Calculated properties

Bi migration along the fcc Cu Σ11 (113)[11̄0] symmetric tilt GB; r²SCAN (remark: this method missed its lab check); E_seg relative to the most stable bulk Cu site (negative = bound): -0.59 eV
Ti diffusion along the coincidence interface of Cu(111) with β-Si3N4(0001), matched at 9:1 surface cells, rotated by 0°, Si3N4 strained by -0.3% and -0.3%; r²SCAN (remark: this method missed its lab check; an idealized interface); E_seg relative to the most stable bulk Cu site (negative = bound): -0.85 eV
Ge diffusion along the coincidence interface of Cu(111) with N-terminated TiN(111), matched at 4:3 surface cells, rotated by 30°, TiN strained by -2.4% and -2.4%; GGA-PBEsol (remark: the same calculation in r2SCAN missed its lab check; an idealized interface); E_seg relative to the most stable bulk Cu site (negative = bound): 0.03 eV